Calculated properties

* LiCoF4 (P21/c), uniaxially strained by +2% along [100], zero transverse strain: MACE-MPA-0 (machine-learned potential) (remark: not the ground state) energy relative to the unstrained cell 0.824 meV/atom, uniaxial stress, positive in tension 1.046 GPa
* Y2HfTiO7 (Cm), (100) biaxial strain, ε = +1%: hybrid DFT (HSE06) computed smallest direct gap 6.029 eV
* La2Al3In (Pmm2): DFT-PBEsol volume 24.4 Å³/atom
* ScYO3 (P63/mmc): DFT-PBEsol (remark: doubtful) hole mass (harmonic mean over directions) 2.169 m_e
* K2AuAs (Cmcm): PET-MAD-S 1.6 (machine-learned potential) volume 29.5 Å³/atom
* MnOTe (Imm2), (001) biaxial strain, ε = +1%: DFT-PBE density of states within about 0.4 eV of the Fermi level 0.373 states/eV per atom, largest spin moment on one atom 3.183 μB
* brannerite-type thorium titanate, uniaxial strain ε = +2% along [001]: DFT (r2SCAN) (remark: doubtful) electron effective mass 1.90 m_e
* Sc2MgTl (Fm-3m): LDA (VWN) density of states within about 0.2 eV of the Fermi level 1.024 states/eV per atom, mean Fermi velocity 1.908 10⁵ m/s
* Ga2AlAs3 (P63mc): DFT-PBE computed band gap 0.51 eV
* GeSiN2O (Cc): PBE0 computed band gap 5.89 eV
* ordered In0.5Al0.5Sb (P-4m2), (001) biaxial strain, ε = -0.75%: DFT-PBE (remark: without LO-TO splitting) highest zone-center phonon 302 cm-1
* ScInO3 (R-3c): SevenNet-l3i5 (machine-learned potential) bulk modulus 132 GPa
* B2 NbRu (Pm-3m): revPBE density of states within about 0.2 eV of the Fermi level 1.531 states/eV per atom, mean Fermi velocity 3.455 10⁵ m/s
* Ge2SnTiO6 (R3m): HSEsol computed smallest direct gap 2.943 eV
* Sr2TiRuO6 (P4/mmm): DFT (LDA) volume 11.5 Å³/atom
* SnGe2 (C2/m), +3% biaxial strain in the (001) plane, other dimensions held: MACE-MPA-0 (machine-learned potential) energy relative to the unstrained cell 15.84 meV/atom, mean in-plane stress, positive in tension 2.855 GPa
* NbVO5 (Cm), (010) biaxial strain, ε = +2.4%: DFT-PBEsol lattice constant a 12.54 Å, lattice constant b 3.639 Å, density 3.966 g/cm³, mean distance to the nearest neighbour 1.755 Å, shortest distance from V to its first shell of neighbours 1.588 Å, longest distance from V to its first shell of neighbours 2.097 Å
* TiPtTe4 (P2/m), pressure: 6 GPa: DFT (r2SCAN) density of states within about 0.2 eV of the Fermi level 0.468 states/eV per atom, spin polarisation near the Fermi level 33.06 %, largest spin moment on one atom 0.251 μB
* wurtzite indium antimonide: DFT (r2SCAN) lowest optical phonon at the zone centre (negative if imaginary) 31.68 cm⁻¹
* wurtzite magnesium telluride, (0001) biaxial strain, ε = +0.5%: DFT-PBE static dielectric constant 8.1 [measured: unstrained MgTe (β, wurtzite, P63mc): static permittivity 6.1]
* HfSnO4 (P-4m2): GW (G0W0 from LDA) computed band gap 3.37 eV
* LaYAl2O6 (I-42m), uniaxially strained by +1.6% along [100], zero transverse strain: SevenNet-0 (machine-learned potential) energy relative to the unstrained cell 2.528 meV/atom, uniaxial stress, positive in tension 4.633 GPa
* beta-NaS (P63/mmc): DFT (r2SCAN) (remark: doubtful: it includes the strain energy of another functional's geometry) energy relative to the P-62m structure -2.82 meV/atom
* simple cubic bismuth, Pm-3m starting model: DFT (r2SCAN) (remark: doubtful) density of states within about 0.4 eV of the Fermi level 0.527 states/eV per atom